| compound | symmetry | system | functional | longest Pt bond length in the first coordination shell [angstrom] | mean ε_trans [%] |
|---|---|---|---|---|---|
| PtNi₃GeSi₃ | No. 6 | +1.2% uniaxial strain along [010] | GGA-PBEsol | 2.776 | -0.456 |